DFT results

We ran optB88-vdW on a slab model of the (001) surface of La2 O1 Sn1 (slab thickness of about 9 Å, surface indexed in the ordered cell) and found that its density of states within about 0.2 eV of the Fermi level is 0.264 states/eV per atom.
When the N2 P1 U2 (10$\bar{1}$1) surface (P$\bar{3}$m1, trigonal) (8.7 Å thick film) is calculated with PBEsol+SOC (remark: doubtful), the largest spin moment on one atom is 1.459 μB and the largest orbital moment on one atom, in size is 1.777 μB.
We ran DFT-PBEsol on a neutral interstitial H atom in Ge2 Ru3 Sc3 Si1 (P$\bar{6}$2m, hexagonal) (27-atom supercell, elemental reference states) and found that its formation energy is -0.08 eV.
We ran DFT (LDA) on a neutral interstitial O atom in ordered Sc$_{0.25}$Al$_{0.75}$N (Amm2, orthorhombic) (64-atom supercell, elemental reference states) (remark: doubtful: it includes the strain energy of another functional's geometry) and found that its formation energy is -0.67 eV.